First-principles data

Crystal  Symmetry  Method  Bulk modulus [GPa]
Cd3MgSTe3  R3m  PBEsol  43